DFT-PBEsol gives the band of the N-H stretch of hydrogen-bonded NH bonded to two Si (the lower in wavenumber of 2 such; one mode per cell) at the reacting site before the step N-H* + N-Hf(NH2)3* → (N)2Hf(NH2)2* + NH3 (earlier: HfCl4 binds at N-H and loses Cl as HCl, then NH3 replaces the grafted group's Cl with NH2, releasing HCl (three times)) on (0001) surface of β-Si3N4 bearing 6.0 NH2 and 6.0 NH per square nanometer (1.5 nm² per periodic cell) (remark: not checked against measurements) an integrated IR absorption intensity per cell, polarised along the surface normal of 51 km/mol.
rev-vdW-DF2 gives the band of the C-H stretch of CH3 bonded to Al and Hf (the higher in wavenumber of 2 such; one mode per cell) at the reacting site after the step O-H* + AlMe3 → O-AlMe2* + CH4 on hydroxylated (-111) surface of monoclinic HfO2 with 2.3 terminal OH/nm² and 2.3 bridging OH/nm² (1.3 nm² per periodic cell) (remark: not checked against measurements; the product may have lower forms) an integrated IR absorption intensity per cell, polarised along the surface normal of 13 km/mol.